DFT results

compound  symmetry  functional  V/N [Å³/atom]
Mg5In  Amm2  PET-OMAD-S (machine-learned potential)  22
Hf5TaNbC3  P3m1  PBEsol  16